Compound	Symmetry	System	Method	Remark	Ionization potential [eV]
monoclinic Sc2BiSbTe6	Pm	atomically thin sheet, 1 layer	r2SCAN+D3(BJ)	doubtful	4.78